DFT results

In3AlAs4 in P-43m, interstitial Ni, an ordered alloy / r²SCAN+rVV10 (remark: a lower state may be missing) / number of unpaired spins in charge state +1 1 / number of unpaired spins in charge state 0 0.0 / local magnetic moment on the Ni atom in charge state +1, within its PAW sphere 0.66 μB
reduced-density amorphous InGaZnO₄ (ρ = 5.24 g cm⁻³), O atom (bonded to 2 In, 1 Ga and 1 Zn at 1.88 to 2.29 Å), defect-free, quenched sample 2 / r²SCAN (remark: such values missed their lab check; a learned potential made the glass; the sign means little, as η is near 1) / ¹⁷O quadrupolar coupling constant C_Q -2.80 MHz / EFG tensor asymmetry 0.93
clean Si0.5Ge0.5(001)-2×1, band of the symmetric Si-H stretch of SiH3 bonded to Si (one mode per cell) at the reacting site after the step SiH4(g) → SiH3* + H* (at the two atoms of one dimer (bare Si and bare Si)), 2.5 nm² cell / PBEsol (remark: not checked against measurements; the product may have lower forms) / I_IR per cell (E ⊥ surface) 16 km/mol
hydroxylated (1̄11) face of monoclinic-phase HfO₂ bearing 2.3 terminal and 2.3 bridging OH groups per square nanometer, O atom (bonded to C, and to Hf of the surface; O-C 1.18 Å, O-surface Hf 2.43 Å) of intact adsorbed CoCp(CO)2, coverage 0.76 per nm² / r²SCAN ΔSCF on r²SCAN+rVV10 geometries (remark: not checked against measurements; a bond of the surface opens; less sure, as electrons probably drifted into a level that the hole pulls down) / core-level O 1s binding-energy shift (relative to O bonded to C in gaseous CoCp(CO)2) -0.92 eV / final-state (screening) part of the O 1s shift (relative to O bonded to C in gaseous CoCp(CO)2) -1.32 eV
α-quartz O₂Si in P3₂21, trigonal, P_Si–Ge_Si complex, charge +1, atom: O with 1 P at 1.53 Å and 1 Ge at 1.80 Å, 1.5 Å from the defect / r²SCAN / ground-state partial charge on oxygen from Bader analysis -1.46 e / Bader charge difference Δq of O (defective minus pristine crystal) 0.17 e
hcp Ru in P63/mmc, F migration by the interstitial mechanism, path: the lowest for long-range travel along one line / PBEsol (remark: this method missed its lab check) / lowest principal value of the elastic dipole difference, saddle point minus orientation-averaged ground state (positive = expansive) -19.9 eV / intermediate principal component of the activation elastic dipole, saddle point minus orientation-averaged ground state (positive if it expands the crystal) 8.5 eV / largest eigenvalue of ΔP_ij = P_ij(saddle) − ⟨P_ij(ground state)⟩ averaged over orientations (positive for lattice expansion) 8.5 eV
cyclo[CCCHCHCH]* → CCHCHCHC* on Si-terminated Mo₃Si(110) / r²SCAN+rVV10//rev-vdW-DF2 (remark: not checked against measurements) / surface reaction energy ΔE, each adsorbate in its own cell 0.29 eV
Si-I, Bᵢ, charge -1, C1 but nearly Cs symmetry, local vibrational mode: the highest of 3 / r²SCAN / harmonic vibrational frequency shift on substituting ¹⁰B for the defect's ¹¹B 33.1 cm^-1
non-crystalline In–Ga–Zn oxide with [In]:[Ga]:[Zn] = 1:1:2, O atom (bonded to 1 In and 2 Ga; 2.73 Å from the defect) at an O vacancy holding one H (charge +1; as H on metal; the missing O was bonded to 1 In, 1 Ga and 2 Zn; nearest metals Zn at 1.9 Å, Ga at 1.9 Å, In at 2.2 Å, Zn at 2.4 Å and In at 3.4 Å) / LAK on r²SCAN geometries (remark: such values missed their lab check; a learned potential made the glass) / ¹⁷O quadrupolar coupling constant C_Q 4.63 MHz
surface step Al(CH₃)₂Cl₂* + TaCl₄* → Ta(CH₃)Cl₄* + Al(CH₃)Cl₂* on the aluminum-terminated (110) face of Al₃Ta / rev-vdW-DF2 (remark: this method missed its lab check; the program warned about an electronic state; the saddle is only one stage's, and another may be higher; DFT didn't follow the whole path; further bonds break past the saddle) / E_a relative to separately adsorbed reactants 2.22 eV
interstitial N in a TiN(001)/a-Al₂O₃/TiN(001) stack with an excess of 5.2 O per nm², 1.0 Å from the electrode's outer plane at interface 1, 8.6×10¹³ per cm² / HSE06 (remark: one site in one model; includes another atom's leaving its site; not checked against measurements) / defect formation energy at the electrode Fermi level, referenced to N₂ molecules 1.52 eV
dissociation of Cu(acac)2* into Cu(CH₃C(O)CHC(CH₂)O)(acac)* and H* on the Cu(111) surface, acac: acetylacetonate / optB88-vdW//rev-vdW-DF2 (remark: the same calculation in rev-vdW-DF2 missed its lab check) / E_a from the adsorbed reactant 1.21 eV / TS energy vs. gas-phase reactant -0.59 eV
gas-phase reaction Al(N(CH3)2)2(EtCp) → Al(cyclo[C(CHCH3)CHCHCHCH])(N(CH3)2) + HN(CH3)2 / ωB97M-V//PBE0-D3(BJ) (remark: not checked against measurements) / 298 K enthalpy of reaction 238.0 kJ mol⁻¹
elementary step Zn(C₂H₅)F* + * → ZnF* + C₂H₅* on Ir(111) / harmonic transition-state theory on r²SCAN+rVV10//rev-vdW-DF2 (remark: the same calculation in rev-vdW-DF2 missed its lab check on barriers) / log10(k_f/s⁻¹) at 200 °C 9.9 / log10(k_f/s⁻¹) at 300 °C 10.3 / log10(k_f/s⁻¹) at 400 °C 10.5 / log10 of the site-normalized backward rate constant in s⁻¹ at unit coverages, 300 °C 3.7 / log10 of the reactive sticking coefficient at 300 °C 0.0
oxygen vacancy (V_O) close to the interface between amorphous Al₂O₃ and amorphous InGaZn₄O₇, 1.3 Å into the amorphous Al2O3 from interface 2, total charge +1, reaction: H in the O vacancy → the vacancy + H on a nearby anion / r²SCAN (remark: one path at one site in one model; not checked against measurements) / forward activation energy 1.81 eV
non-crystalline In–Ga–Zn oxide with [In]:[Ga]:[Zn] = 4:1:1, O atom (neighbours In at 2.06 Å (which has 5 O), In at 2.11 Å (5 O), In at 2.12 Å (5 O); 2.57 Å from the defect) at an O vacancy holding one H (charge +1; as H on metal; the missing O was bonded to 2 In and 2 Ga; nearest metals Ga at 1.8 Å, Ga at 2.0 Å, In at 2.3 Å, In at 2.4 Å and Ga at 3.4 Å) / LAK ΔSCF on r²SCAN geometries (remark: not checked against measurements; a learned potential made the glass; without the cell's charged background, about 0.2 eV higher per unit of positive charge) / O 1s XPS binding energy shift vs. the mean over O atoms in the defect-free film 0.13 eV
ligand dissociation step Al(L)I* → AlI* + L* (L = N,N'-dimethylacetamidinate) on the Al/Rh-terminated RhAl(110) slab, Me-amd: N,N'-dimethylacetamidinate / RPBE//rev-vdW-DF2 (remark: a pose with a barely broken bond is lower; DFT didn't follow the whole path) / E_a from the adsorbed reactant 1.09 eV
amorphous Si₃N₄ with surface densities of 4.3 NH₂ and 4.3 NH per nm², 1,2,4-triazole adsorbed, 1.16 nm² cell / rev-vdW-DF2//r²SCAN+rVV10 (remark: not checked against measurements; one patch of a glass that a learned potential made; the slab has a lower form) / non-dissociative adsorption energy (negative if bound) -1.03 eV
bare NiSi(010), in the setting Pnma, whose b is the shortest axis, surface Ni atom (bonded to 4 Si, and to N of the adsorbate; 0.4 Å above the adsorbate-free surface's top heavy atom) beside reacted N2O (split into N2 (on Ni) and O (on Si)), coverage 0.89 per nm² / r²SCAN on r²SCAN+rVV10 geometries (remark: the thin slab distorts; the surface is metastable, as it has a lower form; other products may be lower) / Bader effective charge of nickel in the ground state -0.23 e / final-state Bader charge of Ni, including the core-hole charge 0.07 e
2H-Se₂W, La_W, with the pure elements as reservoirs / HSE06 (remark: a hybrid suits this metal reservoir poorly; not checked against measurements) / formation energy with the Fermi level at midgap 0.88 eV / most stable charge state with the Fermi level at midgap -1 e / defect formation energy ΔH_D,q (q = -1, E_F = E_V) 1.64 eV / defect formation energy ΔH_D,q (q = -3, E_F = E_V) 3.88 eV
interstitial O in amorphous In-Ga-Zn oxide (In:Ga:Zn = 3:2:1), at a site where it rests at charge 0 as a peroxide ion, with O bonded to In at 2.14 Å, In at 2.14 Å, and O bonded to Zn at 1.96 Å, In at 2.24 Å, Zn at 2.30 Å, Fermi level at the conduction band minimum, against ½O2 / HISS (remark: a learned potential made the glass; not checked against measurements, and a related check on crystals missed; a single hole may be bound too weakly; one site in one model) / formation energy in charge state -1 -0.28 eV
the aqueous cleavage of the Si-O bond of Si(OSiH3)F2-OSiH3 (a cluster model of SiO2) by water (helped by NH4⁺), 3 further explicit waters, etchant at 1 mol/L, associative path / PBE0-D3(BJ)/SMD//B3LYP-D4 (remark: this method missed its lab check; in ωB97M-V/SMD it lies below a neighboring minimum, so is no barrier from that side) / ΔG(TS3, H transfer) vs. separated reactants at 25 °C 50.1 kJ mol⁻¹
P-doped silica glass (PSG, atomic P/Si = 1/8, Si₃₂P₄O₇₄ supercell), one CH4 molecule, at one cell's bottleneck, in a ring of 7 Si, 2 P and 9 O atoms, centred 1.8 Å from the nearest atom of the undisturbed glass, closest contact H to O 2.02 Å / r²SCAN+rVV10 (remark: not checked against measurements; the glass is a bond-switching model) / permeation barrier (highest point on the lowest-barrier path through the glass, relative to the free gas) 1.63 eV / E_a for diffusion (highest transition state on the easiest route through the glass vs. the most stable site) 1.95 eV / zero-point energy (ZPE) correction to the energy barrier for permeation 0.16 eV
the reaction CH3CHC(C)O* + O* → CH2CHC(C)O* + OH* on Mo(321) / rev-vdW-DF2 (remark: not checked against measurements) / surface reaction energy ΔE, each adsorbate in its own cell 0.04 eV